First-principles data

| crystal | case | functional | shortest H–Ru bond length between adsorbate and surface [Å] |
|---|---|---|---|
| H adatom on Ru(0001) precovered with 2.5 CN per nm² | 1.59 nm² cell | rev-vdW-DF2 | 1.90 |